Simulation summary

At the r2SCAN+U level, PuTiF₇ [P2₁] shows an electric field gradient V_zz at Ti of 0.67 ×10²¹ V/m², a (V_xx − V_yy)/V_zz at the Ti site of 0.17, a Ti quadrupolar coupling constant C_Q (absolute value) of 4.01 MHz and a highest nuclear quadrupole resonance frequency of titanium of 0.856 MHz.
According to r2SCAN, Ba2Mg3In4Al [P-4m2] has an electric field gradient V_zz at Ba of -3.35 ×10²¹ V/m², a (V_xx − V_yy)/V_zz at the Ba site of 0.90, a Ba quadrupolar coupling constant C_Q (absolute value) of 19.1 MHz, a highest nuclear quadrupole resonance frequency of barium of 10.8 MHz, an electric field gradient V_zz at Al of -0.60 ×10²¹ V/m² and a (V_xx − V_yy)/V_zz at the Al site of 0.00.
At the r2SCAN level, PbAl₂O₄ [Ama2] shows an electric field gradient V_zz at Pb of -30.1 ×10²¹ V/m², a (V_xx − V_yy)/V_zz at the Pb site of 0.03, an electric field gradient V_zz at Al of 0.94 ×10²¹ V/m², a (V_xx − V_yy)/V_zz at the Al site of 0.58, an Al quadrupolar coupling constant C_Q (absolute value) of 3.33 MHz and a highest nuclear quadrupole resonance frequency of aluminum of 0.945 MHz.
According to r2SCAN+U, MgNiCoF₆ [P3̄1c] has an electric field gradient V_zz at F of 7.64 ×10²¹ V/m² and a (V_xx − V_yy)/V_zz at the F site of 1.
According to r2SCAN, RbNbB2O6 [Pmn21] has an electric field gradient V_zz at Rb of 2.11 ×10²¹ V/m², a (V_xx − V_yy)/V_zz at the Rb site of 0.07, a Rb quadrupolar coupling constant C_Q (absolute value) of 6.82 MHz, a highest nuclear quadrupole resonance frequency of rubidium of 3.41 MHz, an electric field gradient V_zz at Nb of -2.21 ×10²¹ V/m² and a (V_xx − V_yy)/V_zz at the Nb site of 0.68.
According to r2SCAN, Li₃As [P6₃/mmc] has an electric field gradient V_zz at As of 2.72 ×10²¹ V/m², a (V_xx − V_yy)/V_zz at the As site of 0.00, an As quadrupolar coupling constant C_Q (absolute value) of 20.5 MHz and a highest nuclear quadrupole resonance frequency of arsenic of 10.2 MHz.
According to r2SCAN, Rh₅Cu [P4/mmm] has an electric field gradient V_zz at Cu of 0.28 ×10²¹ V/m², a (V_xx − V_yy)/V_zz at the Cu site of 0.00, a Cu quadrupolar coupling constant C_Q (absolute value) of 1.51 MHz and a highest nuclear quadrupole resonance frequency of copper of 0.755 MHz.
At the r2SCAN+rVV10 level, C₂₄H₄₆Cl₂P₂Pd [P1̄] shows an electric field gradient V_zz at P of -5.59 ×10²¹ V/m², a (V_xx − V_yy)/V_zz at the P site of 0.22, an electric field gradient V_zz at Cl of 19.5 ×10²¹ V/m², a (V_xx − V_yy)/V_zz at the Cl site of 0.17, a Cl quadrupolar coupling constant C_Q (absolute value) of 38.6 MHz and a highest nuclear quadrupole resonance frequency of chlorine of 19.4 MHz.
According to r2SCAN+rVV10, Rb₂OsBr₅Cl [I4mm] has an electric field gradient V_zz at Rb of -1.07 ×10²¹ V/m², a (V_xx − V_yy)/V_zz at the Rb site of 0.35, a Rb quadrupolar coupling constant C_Q (absolute value) of 3.44 MHz, a highest nuclear quadrupole resonance frequency of rubidium of 1.76 MHz, an electric field gradient V_zz at Cl of 16.0 ×10²¹ V/m² and a (V_xx − V_yy)/V_zz at the Cl site of 0.00.
According to r2SCAN, NaLiRuF₆ [C2/c] has an electric field gradient V_zz at Na of 0.44 ×10²¹ V/m², a (V_xx − V_yy)/V_zz at the Na site of 0.37, a Na quadrupolar coupling constant C_Q (absolute value) of 1.11 MHz, a highest nuclear quadrupole resonance frequency of sodium of 0.566 MHz, an electric field gradient V_zz at Li of -0.052 ×10²¹ V/m² and a (V_xx − V_yy)/V_zz at the Li site of 0.33.
At the r2SCAN level, Y₄Ni₂Zn₅ [P2/m] shows an electric field gradient V_zz at Ni of 6.69 ×10²¹ V/m², a (V_xx − V_yy)/V_zz at the Ni site of 0.20, a Ni quadrupolar coupling constant C_Q (absolute value) of 26.2 MHz and a highest nuclear quadrupole resonance frequency of nickel of 13.2 MHz.
According to r2SCAN+U, Tl₂Co(SO₄)₂·6H₂O [P2₁/c] has an electric field gradient V_zz at S of -0.75 ×10²¹ V/m², a (V_xx − V_yy)/V_zz at the S site of 0.59, a S quadrupolar coupling constant C_Q (absolute value) of 1.26 MHz and a highest nuclear quadrupole resonance frequency of sulfur of 0.668 MHz.
According to r2SCAN, NaLi₂CuH₄ [I4̄2m] has an electric field gradient V_zz at Na of 0.61 ×10²¹ V/m², a (V_xx − V_yy)/V_zz at the Na site of 0.00, a Na quadrupolar coupling constant C_Q (absolute value) of 1.54 MHz, a highest nuclear quadrupole resonance frequency of sodium of 0.769 MHz, an electric field gradient V_zz at Li of 0.103 ×10²¹ V/m² and a (V_xx − V_yy)/V_zz at the Li site of 0.00.
At the r2SCAN+rVV10 level, AuIrTe2 [R-3m] shows an electric field gradient V_zz at Te of 7.88 ×10²¹ V/m² and a (V_xx − V_yy)/V_zz at the Te site of 0.00.
At the r2SCAN level, La₂Rh₃AlSi₄ [P4̄m2] shows an electric field gradient V_zz at La of 5.80 ×10²¹ V/m², a (V_xx − V_yy)/V_zz at the La site of 0.54, a La quadrupolar coupling constant C_Q (absolute value) of 28.9 MHz, a highest nuclear quadrupole resonance frequency of lanthanum of 6.00 MHz, an electric field gradient V_zz at Al of -1.34 ×10²¹ V/m² and a (V_xx − V_yy)/V_zz at the Al site of 0.00.
According to r2SCAN, Y₂MgZn₂ [Cmmm] has an electric field gradient V_zz at Y of -2.50 ×10²¹ V/m², a (V_xx − V_yy)/V_zz at the Y site of 0.90, an electric field gradient V_zz at Mg of -0.84 ×10²¹ V/m², a (V_xx − V_yy)/V_zz at the Mg site of 0.84, a Mg quadrupolar coupling constant C_Q (absolute value) of 4.04 MHz and a highest nuclear quadrupole resonance frequency of magnesium of 1.10 MHz.
At the r2SCAN level, La₅Sn₂Ge₂ [Cmce] shows an electric field gradient V_zz at Sn of 9.84 ×10²¹ V/m², a (V_xx − V_yy)/V_zz at the Sn site of 0.36, an electric field gradient V_zz at Ge of 11.9 ×10²¹ V/m², a (V_xx − V_yy)/V_zz at the Ge site of 0.08, a Ge quadrupolar coupling constant C_Q (absolute value) of 56.3 MHz and a highest nuclear quadrupole resonance frequency of germanium of 9.37 MHz.
At the r2SCAN+rVV10 level, K₂Pd₂NpSe₄ [C2/m] shows an electric field gradient V_zz at K of -1.02 ×10²¹ V/m², a (V_xx − V_yy)/V_zz at the K site of 0.52, a K quadrupolar coupling constant C_Q (absolute value) of 1.49 MHz and a highest nuclear quadrupole resonance frequency of potassium of 0.777 MHz.
According to r2SCAN, RbLuBeS₃ [Cmcm] has an electric field gradient V_zz at Rb of -3.30 ×10²¹ V/m², a (V_xx − V_yy)/V_zz at the Rb site of 0.82, a Rb quadrupolar coupling constant C_Q (absolute value) of 10.6 MHz, a highest nuclear quadrupole resonance frequency of rubidium of 5.88 MHz, an electric field gradient V_zz at Lu of 10.6 ×10²¹ V/m² and a (V_xx − V_yy)/V_zz at the Lu site of 0.10.
According to r2SCAN+rVV10, Cs₂Cu₂PaS₄ [C2/m] has an electric field gradient V_zz at Cs of -10.8 ×10²¹ V/m², a (V_xx − V_yy)/V_zz at the Cs site of 0.06, a Cs quadrupolar coupling constant C_Q (absolute value) of 0.899 MHz, a highest nuclear quadrupole resonance frequency of cesium of 0.193 MHz, an electric field gradient V_zz at Cu of -1.53 ×10²¹ V/m² and a (V_xx − V_yy)/V_zz at the Cu site of 0.80.
At the r2SCAN level, Dy₂Cu₂In [P4/mbm] shows an electric field gradient V_zz at Cu of 4.76 ×10²¹ V/m², a (V_xx − V_yy)/V_zz at the Cu site of 0.67, a Cu quadrupolar coupling constant C_Q (absolute value) of 25.3 MHz, a highest nuclear quadrupole resonance frequency of copper of 13.6 MHz, an electric field gradient V_zz at In of 9.92 ×10²¹ V/m² and a (V_xx − V_yy)/V_zz at the In site of 0.00.
At the r2SCAN level, EuNi₂As₂ [I4/mmm] shows an electric field gradient V_zz at Eu of -1.88 ×10²¹ V/m², a (V_xx − V_yy)/V_zz at the Eu site of 0.00, a Eu quadrupolar coupling constant C_Q (absolute value) of 41.0 MHz, a highest nuclear quadrupole resonance frequency of europium of 12.3 MHz, an electric field gradient V_zz at Ni of 1.41 ×10²¹ V/m² and a (V_xx − V_yy)/V_zz at the Ni site of 0.00.
According to r2SCAN, WPd5Au4 [P4/mmm] has an electric field gradient V_zz at W of 6.46 ×10²¹ V/m² and a (V_xx − V_yy)/V_zz at the W site of 0.00.
At the r2SCAN level, ZrMn₂Ga₅ [I4/mmm] shows an electric field gradient V_zz at Zr of 0.51 ×10²¹ V/m², a (V_xx − V_yy)/V_zz at the Zr site of 0.00, a Zr quadrupolar coupling constant C_Q (absolute value) of 2.15 MHz, a highest nuclear quadrupole resonance frequency of zirconium of 0.646 MHz, an electric field gradient V_zz at Mn of 3.98 ×10²¹ V/m² and a (V_xx − V_yy)/V_zz at the Mn site of 0.00.
At the r2SCAN level, Ba₃Pd₄Zn₂ [C2/m] shows an electric field gradient V_zz at Zn of 5.90 ×10²¹ V/m², a (V_xx − V_yy)/V_zz at the Zn site of 0.34, a Zn quadrupolar coupling constant C_Q (absolute value) of 17.4 MHz and a highest nuclear quadrupole resonance frequency of zinc of 5.11 MHz.
According to r2SCAN, Ti2Pd2Cu2InGa [P-4m2] has an electric field gradient V_zz at Pd of 2.23 ×10²¹ V/m², a (V_xx − V_yy)/V_zz at the Pd site of 0.65, a Pd quadrupolar coupling constant C_Q (absolute value) of 35.6 MHz, a highest nuclear quadrupole resonance frequency of palladium of 9.98 MHz, an electric field gradient V_zz at Cu of -0.66 ×10²¹ V/m² and a (V_xx − V_yy)/V_zz at the Cu site of 0.80.
According to r2SCAN, Nb₂NiOsSn₂ [I4̄2d] has an electric field gradient V_zz at Nb of 4.43 ×10²¹ V/m², a (V_xx − V_yy)/V_zz at the Nb site of 0.95, a Nb quadrupolar coupling constant C_Q (absolute value) of 34.3 MHz, a highest nuclear quadrupole resonance frequency of niobium of 5.27 MHz, an electric field gradient V_zz at Ni of -0.74 ×10²¹ V/m² and a (V_xx − V_yy)/V_zz at the Ni site of 0.00.
According to r2SCAN, HgCo(SCN)₄ [I4̄] has an electric field gradient V_zz at N of -2.95 ×10²¹ V/m², a (V_xx − V_yy)/V_zz at the N site of 0.64, a N quadrupolar coupling constant C_Q (absolute value) of 1.46 MHz, a highest nuclear quadrupole resonance frequency of nitrogen of 1.33 MHz, an electric field gradient V_zz at S of 19.4 ×10²¹ V/m² and a (V_xx − V_yy)/V_zz at the S site of 0.74.
At the r2SCAN level, Hf₃NbFe₈ [R3m] shows an electric field gradient V_zz at Nb of -0.58 ×10²¹ V/m², a (V_xx − V_yy)/V_zz at the Nb site of 0.00, a Nb quadrupolar coupling constant C_Q (absolute value) of 4.51 MHz and a highest nuclear quadrupole resonance frequency of niobium of 0.752 MHz.
According to r2SCAN, Na₂AgPbF₈ [Cmmm] has an electric field gradient V_zz at Na of -0.47 ×10²¹ V/m², a (V_xx − V_yy)/V_zz at the Na site of 0.08, a Na quadrupolar coupling constant C_Q (absolute value) of 1.19 MHz, a highest nuclear quadrupole resonance frequency of sodium of 0.593 MHz, an electric field gradient V_zz at Ag of 10.6 ×10²¹ V/m² and a (V_xx − V_yy)/V_zz at the Ag site of 0.38.
At the r2SCAN+U+rVV10 level, Cs₂TiI₅ [I4mm] shows an electric field gradient V_zz at Cs of -1.56 ×10²¹ V/m², a (V_xx − V_yy)/V_zz at the Cs site of 0.78, a Cs quadrupolar coupling constant C_Q (absolute value) of 0.130 MHz, a highest nuclear quadrupole resonance frequency of cesium of 0.026 MHz, an electric field gradient V_zz at Ti of 11.3 ×10²¹ V/m² and a (V_xx − V_yy)/V_zz at the Ti site of 0.00.
At the r2SCAN+U level, Ra₂ScWO₆ [R3̄m] shows an electric field gradient V_zz at Ra of -6.53 ×10²¹ V/m², a (V_xx − V_yy)/V_zz at the Ra site of 0.00, an electric field gradient V_zz at Sc of -0.25 ×10²¹ V/m², a (V_xx − V_yy)/V_zz at the Sc site of 0.07, a Sc quadrupolar coupling constant C_Q (absolute value) of 1.31 MHz and a highest nuclear quadrupole resonance frequency of scandium of 0.281 MHz.